GGA-PBE gives tetragonal ZrSrO3 in I4/mcm (at the lattice parameters of SrTiO3) a lowest zone-center optical phonon frequency (negative if imaginary) of -134.4 cm^-1.
DFT-LDA predicts that fluorite ZrO2 has a lowest zone-center optical phonon frequency (negative if imaginary) of 267.2 cm^-1.